Simulation summary

[r2SCAN on PBEsol geometries] Cu (Fm-3m), randomly placed Zn atoms on Cu sites, 5.8 per 100 lattice sites: approximate Cu share of the projected DOS at the Fermi level = 96 %, approximate Zn share of the projected DOS at the Fermi level = 4 %
[r2SCAN on PBEsol geometries] Al1 Ni1 (Pm-3m), random substitution of aluminum by argon, 6.1 per 100 lattice sites, or 12% of the Al sites (remark: the lattice partly rebuilt itself on relaxing; a cell changed shape, which a film might not allow): approximate Ni share of the projected DOS at the Fermi level = 91 %, approximate Al share of the projected DOS at the Fermi level = 8 %, approximate Ar share of the projected DOS at the Fermi level = 1 %